wurtzite aluminum nitride, Zr–H complex (Zr$_{\mathrm{Al}}$–H$_{\mathrm{i}}$), in the q = 0 charge state; DFT (r2SCAN) (remark: such values missed their lab check); initial-state ΔE$_{B}$(N 1s) w.r.t. perfect crystal (avg. of 2 atoms at r = 2.0 Å from defect center, lower-valued of 2 site types at this r): -0.03 eV; N 1s BE(defective) − BE(pristine), initial state only, single atom, higher-valued of 2 kinds of site at 2.0 Å from the defect centre: 0.20 eV; N 1s binding energy shift from the defect-free crystal in the initial-state approximation, for one atom 2.9 Å from the defect centre (lower value of 2 site types at this distance): -0.38 eV; nitrogen 1s initial-state chemical shift in binding energy, referenced to the perfect lattice and averaged over the 2 atoms in the higher-valued of 2 distinct sets lying 2.9 Å from the centre of the defect: -0.14 eV; ΔE$_{B}$(N 1s) w.r.t. perfect bulk (initial-state approx., 1 atom, 3.1 Å from defect center): -0.05 eV; ΔE$_{B}$(N 1s) w.r.t. perfect bulk (initial-state approx., 1 atom, 3.4 Å from defect center): 0.49 eV
monoclinic hafnia, N–Nb complex (N$_{\mathrm{O}}$–Nb$_{\mathrm{Hf}}$), global-minimum configuration found for each charge state; DFT (r2SCAN) (remark: the supercell may bias an open shell's anisotropy; not checked against measurements); algebraically smallest eigenvalue of P$_{ij}$, the elastic dipole tensor, in the -1 charge state with E$_{F}$ at the valence-band edge (positive if the crystal expands): -1.3 eV; middle eigenvalue of the elastic dipole tensor, charge state -1, E$_{F}$ at the valence band maximum (positive for lattice expansion): -1.0 eV; highest principal component of the elastic dipole tensor, P$_{max}$ (charge state -1, Fermi level at the valence band maximum, positive for expansion of the host): 4.9 eV
amorphous Si$_{28}$B$_{24}$N$_{54}$C$_{8}$H$_{10}$ cell representing SiBCN with 8 at.% H, reaction Si-N + HBr → Si-Br + H-N of one molecule with one Si-N bond, one representative 1.67 Å bond, attacked Si coordinated by 3 N and 1 C, leaving N by 3 Si at 124° and 140° to that bond; r2SCAN on r2SCAN+rVV10 geometries (remark: barely checked against measurements; the glass is a bond-switching model; other bonds change too; this glass's gap and easiest reactions may be those of defects; probably about 0.2 eV too low, to judge by coupled cluster on molecules; the attacked bond doesn't fully break); saddle-point energy (isolated molecule + pristine glass taken as zero): 7.22 eV; activation barrier ΔE‡ referenced to the molecule's most stable precursor state at the bond: 0.17 eV
the aqueous cleavage of the Si-Si bond of SiH(OH)-SiH2 in the ring SiH(OH)(SiH2)5 (a cluster model of amorphous silicon) by water, 3 further explicit waters, in pure water, direct path with no adduct; ωB97M-V/SMD//B3LYP-D4 (remark: this method missed its lab check; the change with temperature is unreliable); overall free-energy barrier ΔG‡ (80 °C, largest climb from the reactants or any earlier minimum): 98.4 kJ/mol; lg(k/s⁻¹) per bond from Eyring theory in pure H2O at 80 °C: -1.7; overall free-energy barrier ΔG‡ (160 °C, largest climb from the reactants or any earlier minimum): 113.0 kJ/mol; lg(k/s⁻¹) per bond from Eyring theory in pure H2O at 160 °C: -0.7
bare bixbyite In2O3(111), C atom (bonded to 3 F and C; one of 2 alike) of intact adsorbed hexafluoroacetylacetone (enol), coverage 0.56 per nm²; HSE06 ΔSCF on r2SCAN+rVV10 geometries (remark: not checked against measurements); C 1s chemical shift relative to C bonded to 3 F and C in gas-phase Hhfac, mean of 2 such atoms: -2.00 eV
bulk InP (F-43m) in which Ca substitutes for 6.25% of the In (N_Ca = 1.2×10²¹ cm⁻³), regular array of uncharged dopant atoms, r2SCAN+rVV10-optimized cell of the undoped host, spin-orbit effects omitted; LAK on r2SCAN geometries (remark: the same calculation in HSE06 missed its lab check); calculated doping-induced band gap change between the host-like band edges: 0.141 eV
Si$_{2}$CN$_{4}$ (silicon carbodiimide nitride) (space group Aea2), Zr substituting for C (Zr$_{\mathrm{C}}$); hybrid DFT (HSE06) (remark: this charge state isn't settled); nearest-neighbor Zr-N distance (charge state -2): 1.89 Å; magnitude of the Zr displacement from its lattice site for defect charge -2: 1.80 Å; nearest-neighbor Zr-N distance (charge state -4): 1.92 Å; magnitude of the Zr displacement from its lattice site for defect charge -4: 1.51 Å
V_O–H complex near the a-HfO$_{2}$/a-Al$_{2}$O$_{3}$ interface, z = 0.1 Å into amorphous Al$_{2}$O$_{3}$, with z = 0 at interface 1; DFT (r2SCAN) (remark: one site in one model; the passivant doesn't stay bonded at the defect; its depth differs with its charge; the same calculation in HSE06 missed its lab check); thermodynamic transition level ε(+3/+1) relative to the valence band maximum of amorphous HfO$_{2}$: 2.62 eV
2H-WS2 (space group P63/mmc), C on S's site, net spin 0 μB at charge 0 and 1 μB at charge -1; DD-r2SCAN; mass-weighted displacement ΔQ between charge states 0 and -1: 0.81 amu^½ Å; maximum atomic displacement between charge states 0 and -1: 0.10 Å
gaseous BCl2(OEt), name: dichloro(ethoxy)borane; G0W0@ωB97X-D3(BJ)//ωB97X-D3(BJ); E$_{B}$ of occupied level 7 (numbered from the HOMO, degenerate levels grouped): 13.7 eV; E$_{B}$ of occupied level 8 (numbered from the HOMO, degenerate levels grouped): 14.4 eV; E$_{B}$ of occupied level 9 (numbered from the HOMO, degenerate levels grouped): 15.0 eV; E$_{B}$ of occupied level 10 (numbered from the HOMO, degenerate levels grouped): 15.7 eV; E$_{B}$ of occupied level 11 (numbered from the HOMO, degenerate levels grouped): 16.4 eV; E$_{B}$ of occupied level 12 (numbered from the HOMO, degenerate levels grouped): 17.1 eV
the gas-phase reaction HfBr(OMe)3 → Hf(OMe)3 + Br; a collision-limit estimate on PBE0-D3(BJ) (remark: not checked against measurements); upper-limit estimate of log10(k$_{∞}$ / s⁻¹) at T = 200 °C: -31.5; upper-limit estimate of log10(k$_{∞}$ / s⁻¹) at T = 300 °C: -22.9; upper-limit estimate of log10(k$_{∞}$ / s⁻¹) at T = 400 °C: -16.8
BeO (beryllium oxide) (space group P6$_{3}$mc), hexagonal wurtzite, shear plane (0001), shear direction [1$\bar{1}$00], cell otherwise free to deform; DFT (PBEsol) (remark: not checked against measurements); critical engineering shear strain at the stress peak: 29.8 %
Cu(P(CH3)3)(acac) adsorbed on Al-terminated θ-CuAl2(001) precovered with 15.9 Al per nm², 1.83 nm² cell, acac: acetylacetonate; rev-vdW-DF2 (remark: this method missed its lab check on clean surfaces; an adsorbed state may be short-lived); adsorption energy (negative values indicate binding): -2.80 eV
wurtzite gallium nitride, As–Mn complex (As$_{\mathrm{N}}$–Mn$_{\mathrm{Ga}}$), charge -1, spin 5/2, about C3v symmetry, nucleus: As with 3 Ga at 2.25 Å and 1 Mn at 2.35 Å, part of the defect, 2.35 Å from the atom with the most spin; PBEsol on HSE06 geometries (remark: the isotropic part lacks core polarization; in a test radical the isotropic part was over 25% off the all-electron value); ⁷⁵As isotropic hyperfine coupling constant a$_{iso}$: 46.3 MHz; ⁷⁵As anisotropic hyperfine constant b (A∥ = a + 2b): 1.86 MHz
non-crystalline In–Ga–Zn oxide with [In]:[Ga]:[Zn] = 1:4:1, Ga atom (bonded to 4 O; to 5 O without the defect; 2.58 Å from the defect) at an O vacancy (charge 0; the missing O was bonded to 3 Ga; nearest metals Ga at 1.5 Å, Ga at 1.6 Å, Ga at 2.6 Å, Ga at 3.5 Å and Zn at 3.5 Å); DFT (r2SCAN) (remark: such values missed their lab check; a learned potential made the glass); ⁷¹Ga quadrupole coupling constant (C_Q): 39.1 MHz; EFG asymmetry parameter η: 0.15
product complex of the gas-phase reaction MoO2(acac)2 + Si(NH2)3 → MoO(acac)2 + Si(O)(NH2)3, doublet; second reactant: a molecular model of a K centre, which is a threefold Si with an unpaired electron; surface modeled: silicon nitride; acac: acetylacetonate; ωB97X-D3(BJ) (ωB97X-V for some structures); ΔS with respect to the free reactants at 298 K and 1 bar: -198.0 J/(mol K)
Mo2C (space group Pbcn), Ir on Mo's site, rich limits set by the pure elements or spontaneous vacancies, ignoring other compounds; DFT (r2SCAN) (remark: not checked against measurements); dissolution energy of Ir from bulk Ir (Mo-rich): 1.19 eV; dissolution energy of Ir from bulk Ir (C-rich): 0.94 eV
non-crystalline In–Ga–Zn oxide with [In]:[Ga]:[Zn] = 1:2:1, O atom (bonded to 2 Ga and 1 Zn; to 3 Ga without the defect; 2.60 Å from the defect) at an O vacancy with one H 2.4 Å away (charge -1; as H on metal; the missing O was bonded to 3 Ga; the metals nearest to the vacant site are Ga at 1.4 Å, Zn at 2.0 Å, Ga at 2.3 Å, Zn at 3.0 Å and Ga at 3.2 Å); DFT (r2SCAN) (remark: not checked against measurements; a learned potential made the glass; metals trap two of the electrons, and in HSE06 such forms are almost never as stable as charge +1; without the cell's charged background, about 0.2 eV higher per unit of positive charge; with the core hole its sign may differ); initial-state O 1s core-level shift (CLS) from the mean O binding energy in the defect-free film: -0.71 eV; ΔE$_{B}$(O 1s, initial state) with respect to the same site in the defect-free cell: -0.41 eV
initially bare Si0.5Ge0.5(100), with buckled dimers (p(2×2)), after adsorbing 13.1 Br per nm², 1.23 nm² cell; r2SCAN+rVV10 (remark: a rebuilt layer, which a real surface needn't reach; one random arrangement of the alloy); ⟨q$_{Bader}$⟩ before modification, surface Si sites taking up 1 added Br: 0.09 e
Nb$_{3}$Al (triniobium aluminide) (space group Pm$\bar{3}$n), unsupported 1.76-nm-thick nanosheet with (100) faces, made, slab of 13 atomic layers ending in aluminum/niobium planes on both sides; PBEsol on rescaled r2SCAN geometries (remark: not checked against measurements); E − E$_{bulk}$ per atom (0 K, μ of excess atoms set to that of metallic Al): 0.254 eV per atom; nominal-area surface energy γ (0 K, excess atoms at the chemical potential of bulk Al metal): 2.07 J/m^2
glassy ZrSiO$_{4}$, reaction Si-O + H2 → Si-H + H-O of one molecule with one Si-O bond, in the final state of the reaction at Si in 4-fold O coordination, cleaving a typical 1.64 Å bond to O that linked 2 Si at an angle of 120°; r2SCAN+rVV10 (remark: a learned potential made the glass; other bonds change too); Si–O distance for the scissile bond (attacked to departing atom): 2.94 Å; d(Si–H) between the attacked atom and the attacking atom from the molecule: 1.46 Å; distance between the attacking H of the molecule and the transferred H: 2.75 Å; distance d(O–H) between the leaving and transferred atoms: 0.96 Å
polar orthorhombic (Pca21) HfO2 with Sc on 9.38% of the cation sites and V on 9.38% of the cation sites, stress-free, one quasi-random Hf26Sc3V3O64 cell; r2SCAN+rVV10; effective coordination number of Sc: 6.3; average bond distance of Sc to its bonded neighbors: 2.139 Å; effective coordination number of Hf: 6.6; average bond distance of Hf to its bonded neighbors: 2.120 Å; effective coordination number of V: 4.5; average bond distance of V to its bonded neighbors: 1.821 Å
non-crystalline In–Ga–Zn oxide with [In]:[Ga]:[Zn] = 3:1:1, O atom (bonded to 2 In and 2 Zn; 3.18 Å from the defect) at interstitial H (charge -1; as a hydroxyl; nearest metals Zn at 2.5 Å, Ga at 2.7 Å, In at 2.7 Å, Zn at 2.7 Å and In at 2.9 Å); DFT (r2SCAN) (remark: not checked against measurements; a learned potential made the glass; it may ionize in a larger cell; metals trap two of the electrons, and in HSE06 such forms are almost never as stable as charge +1; without the cell's charged background, about 0.2 eV higher per unit of positive charge; with the core hole its sign may differ); initial-state O 1s core-level shift (CLS) from the mean O binding energy in the defect-free film: -0.37 eV; ΔE$_{B}$(O 1s, initial state) with respect to the same site in the defect-free cell: -0.09 eV
vapor-phase reaction between Cu(dmap)2 and a free H atom that yields Cu(CH$_{3}$N(CH$_{3}$)CH$_{2}$C(CH$_{3}$)O)(dmap) and H$_{2}$, dmap: 1-dimethylamino-2-propoxide; transition-state theory with Eckart tunneling on ωB97M-V//ωB97X-D3(BJ) (remark: not checked against measurements; spin-contaminated); log10 of the reaction efficiency k/k$_{coll}$ at 100 °C in the high-pressure limit: -3.1; log10 of the reaction efficiency k/k$_{coll}$ at 200 °C in the high-pressure limit: -2.9; log10 of the reaction efficiency k/k$_{coll}$ at 300 °C in the high-pressure limit: -2.8; log10 of the reaction efficiency k/k$_{coll}$ at 400 °C in the high-pressure limit: -2.7